formula, symmetry, case, functional, remark, result
Ta2N, No. 162, "C_i defect, host N forced off its site and replaced there by C, exposed to 1 bar CH4 + 1 bar H2, compound formation suppressed", PBEsol on rescaled r²SCAN geometries, "not checked against measurements; the lowest interstitial has a host atom off its site, which may take a high barrier to reach; in the undisturbed crystal it would dissolve less, bind to vacancies more strongly and perhaps move faster", log10 of the equilibrium concentration of dissolved C in atoms per host atom at 100 °C -3.0
Pd2Si, No. 189, "C_i defect, p(CH4) = p(H2) = 1 bar, assuming no compound formation", RPBE on rescaled r²SCAN geometries, not checked against measurements, log10 of the equilibrium concentration of dissolved C in atoms per host atom at 100 °C -41.9; log10 of the equilibrium concentration of dissolved C in atoms per host atom at 400 °C -21.1; log10 of the equilibrium concentration of dissolved C in atoms per host atom at 800 °C -11.2